Computed values

With HSE06+D3, we obtain for LaFI$_2$ (P6$_3$/mmc) a calculated band gap of 3.76 eV.
With SevenNet-0+D3(BJ) (machine-learned potential), we obtain for CdCs$_2$Te$_2$ (Ibam) a B$_0$ of 13 GPa.